NbMo3S8 in Cm / HSE06+D3(BJ) / theoretical energy gap: 0.00 eV
Ge in I4/mmm / GFN1-xTB (tight binding) / theoretical energy gap: 0.00 eV
TaNiAl2 in P4/mmm, (110) surface, 4.0 Å film / DFT (LDA) / theoretical energy gap: 0.00 eV
AgRbF2(10-10) in R-3m, 5.9 Å film / DFT-PBEsol / theoretical energy gap: 1.57 eV
Y3C2 in R-3m, (11-20) surface, 3.6 Å film / AM05 / theoretical energy gap: 0.00 eV
Rb4KF5 in I4/mmm / HISS+SOC / theoretical energy gap: 8.60 eV
NiK2F6(1 1 0) in Fm-3m, 11.4 Å film / DFT-HSE06 / theoretical energy gap: 4.47 eV
CuAg8(0 0 1) in P-1, 18.3 Å film / r2SCAN+D3(BJ)-ATM / theoretical energy gap: 0.00 eV